Calculated properties

[optB86b-vdW] Mg4Ag4Bi3Sb [I4mm]: density of states N(E) averaged over approximately EF ± 0.4 eV = 0.217 states/eV per atom
[DFT (r2SCAN)] orthorhombic NiFeSb2O8 [Cmmm, no. 65] (remark: doubtful): density of states N(E) averaged over approximately EF ± 0.4 eV = 0.288 states/eV per atom, spin polarization near the Fermi level = -9.34 %, largest local magnetic moment (spin contribution) = 2.378 μ_B
[DFT (PBEsol)] orthorhombic VHf2NbO8 [Cmm2, no. 35]: density of states N(E) averaged over approximately EF ± 0.4 eV = 0.322 states/eV per atom, spin polarization near the Fermi level = 96.59 %, largest local magnetic moment (spin contribution) = 1.675 μ_B
[DFT (PBEsol)] trigonal RaIrPtO6 [P312, no. 149]: density of states N(E) averaged over approximately EF ± 0.4 eV = 0.633 states/eV per atom, spin polarization near the Fermi level = 7.40 %, largest local magnetic moment (spin contribution) = 0.484 μ_B
[DFT (PBEsol)] Cs2PbCrCl6 [Fm-3m], spins alternating (001) planes: density of states N(E) averaged over approximately EF ± 0.4 eV = 0.209 states/eV per atom, largest local magnetic moment (spin contribution) = 3.510 μ_B, total energy with respect to the ferromagnetically initialized calculation = 17.28 meV per Cr atom
[hybrid DFT (HSE06)] monoclinic Ga5Al3N5As3 [Pm, no. 6]: density of states N(E) averaged over approximately EF ± 0.4 eV = 0.153 states/eV per atom
[DFT (PBEsol)] trigonal Cr3NbHf2N6 [P3m1, no. 156], at 7.5 GPa: density of states N(E) averaged over approximately EF ± 0.4 eV = 0.421 states/eV per atom, spin polarization near the Fermi level = 17.86 %, largest local magnetic moment (spin contribution) = 2.302 μ_B
[LDA (VWN)] rhombohedral Y8Te3 [R-3m, no. 166]: density of states N(E) averaged over approximately EF ± 0.4 eV = 1.206 states/eV per atom
[DFT (LDA)] orthorhombic Zr3Ni4Ge2Si2 [Immm, no. 71], (010)-plane biaxial strain: +3%, cell clamped out of plane: density of states N(E) averaged over approximately EF ± 0.4 eV = 0.449 states/eV per atom
[OFR2] Hf3Co2Zr2Si5 [Pmm2]: density of states N(E) averaged over approximately EF ± 0.4 eV = 0.674 states/eV per atom
[DFT (r2SCAN)] Ni3Cd [I4/mmm], spins ferromagnetic: density of states N(E) averaged over approximately EF ± 0.4 eV = 0.885 states/eV per atom, spin polarization near the Fermi level = -55.87 %, largest local magnetic moment (spin contribution) = 0.530 μ_B
[DFT (r2SCAN)] orthorhombic Cu12Sn3Sb [Fmm2, no. 42], at the lattice parameters of Ag12Sn3Sb: density of states N(E) averaged over approximately EF ± 0.4 eV = 0.292 states/eV per atom